Crystal  System  Theory  Remark  Result
unsupported 6-cation-layer ZrO₂ (100) slab cleaved from the monoclinic P21/c phase  adsorbate density 1 HCl/28 Å² on each face  HSE06 on r2SCAN+rVV10 geometries  not checked against measurements  E_surf (mean of both faces, relative to the crystal and free HCl at 0 K) 0.6 J m⁻²; E_rel w.r.t. monoclinic P21/c bulk and HCl(g) at 0 K 172.5 meV per cation; ΔE per adsorbed HCl with respect to the clean film (negative when adsorption is favored) -1.773 eV
a free-standing (110) film of 2 cation layers cut from tetragonal (P42/nmc) Hf0.5Zr0.5O2  indexed on a 3.6 × 3.6 × 5.2 Å cell, Hf and Zr in alternate planes, with 2 H2O taken up on each face per 26 Å² cell  one-shot HSE06 on r2SCAN+rVV10 orbitals and geometries  the same calculation in r2SCAN+rVV10 missed its lab check  E_surf (mean of both faces, relative to the crystal and free H2O at 0 K) -0.1 J m⁻²